Computed values

magnesium tin fluoride (Mg2SnF6) in P-31m, #162
functional: hybrid DFT (HSE06)
computed smallest direct gap: 5.61 eV